Calculations on AlP₃(0001) (#166) (d_slab = 9.1 Å) with LDA yield a theoretical E_gap of 0.40 eV. Calculations on Al₂B₃P₄As (#160) with MACE-MPA-0 (machine-learned potential) yield a lowest Γ-point phonon frequency excluding acoustic modes (imaginary reported as negative) of 73.10 cm⁻¹. Calculations on Sc6PtS2 (P-62m) with r²SCAN yield a formation enthalpy of -1.13 eV per atom. With PBEsol, we obtain for Ag₂GaBO₄(100) (#82) (d_slab = 4.8 Å) an electron affinity (EA) of 4.31 eV. With rev-vdW-DF2, we obtain for a neutral Nb-on-As antisite in TiNbCAs (P-3m1) (32-atom cell) a density of states within about 0.4 eV of the Fermi energy of 0.389 states/eV per atom. With BEEF-vdW, we obtain for Ru substituting for Bi in skippenite (Bi2Se2Te) (R-3m) (1 in 14) (remark: doubtful: the moment doesn't fit the electron count, so bands are partly filled on this k-mesh) a total spin moment per cell of 0.751 μ_B and a largest local spin magnetic moment μ_spin of 0.418 μ_B. Calculations on a neutral H interstitial in La4Ge3 (I-43d) (28-atom cell) with r²SCAN+SOC (remark: doubtful) yield a density of states within about 0.4 eV of the Fermi energy of 0.497 states/eV per atom. With HSE06, we obtain for CsAcS₂(112̄0) (#160) (d_slab = 6.6 Å) a mean nearest-neighbour (NN) spacing of 2.978 Å, a distance between the top and bottom atomic planes of the slab of 5.048 Å and a shortest interatomic distance of 2.814 Å. Calculations on HfNbIn (#107) with OFR2 yield a density of states within about 0.2 eV of the Fermi energy of 1.071 states/eV per atom and a Fermi velocity averaged over the Fermi surface of 2.309 10⁵ m/s. Calculations on Mg₅Pd₄In₄ (#87) with SevenNet-0 (machine-learned potential) yield a V/N of 20.4 Å³/atom. Calculations on the point defect V_H⁰ (site 1 of 2) in K₄H₃Cl (#65) (periodic cell with 48 atoms) with r²SCAN yield a mean outward relaxation of the nearest neighbours around the defect of 0.075 Å and a maximum host-atom displacement of 0.106 Å. With HSE12s, we obtain for MgSc₃Fe₂(110) (#123) (d_slab = 11.0 Å) (remark: doubtful) a work function φ of 3.39 eV. Calculations on the point defect Yᵢ⁰ in Y₈CGe₃Te₄ (#166) (periodic cell with 32 atoms) with LDA (remark: doubtful: the moment doesn't fit the electron count, so bands are partly filled on this k-mesh) yield a total spin moment per cell of 0.667 μ_B and a largest local spin magnetic moment μ_spin of 0.178 μ_B. With r²SCAN, we obtain for MgHfCuZn (#216) a V/N of 16.3 Å³/atom. Calculations on the point defect C_N (5-fold site) in Li₄Sr₃Ge₂N₆ (#12) (substitution level 1/18) with PBEsol+D3(BJ) (remark: doubtful: it includes the strain energy of another functional's geometry) yield an energy of substitution of 3.42 eV. With PBEsol, we obtain for the point defect V_C⁰ in tantalum carbide (#194) (periodic cell with 36 atoms) a density of states within about 0.4 eV of the Fermi energy of 0.478 states/eV per atom.